First-principles data

Task: estimate the r²SCAN result for tetragonal W4AlC (I422).
Answer: atomic volume 13.5 A^3/atom

Q: What does WC give for trigonal BeCdHgSe3 (P3m1) (remark: doubtful: the gap is so narrow that the bands may be inverted)?
A: The electron effective mass is 0.04 m0.